| Compound | Case | Functional | Nearest nonbonded approach of adsorbate Xe to surface S [angstrom] | Maximum change in Xe–F bond length upon adsorption [angstrom] |
|---|---|---|---|---|
| XeF2(ads) on freestanding ML-WS2 | molecular adsorption, coverage 0.72 nm⁻² | r2SCAN+rVV10 | 3.76 | 0.008 |